Sn3ZnO4 [Amm2] by r2SCAN+D3(BJ) => electron effective mass m* 0.48 mₑ
Ge2Te3 [R-3m], (11-20) surface, 6.1 Å film by LDA => D(E) averaged from about 0.2 eV below to about 0.2 eV above E_F 0.428 states/eV per atom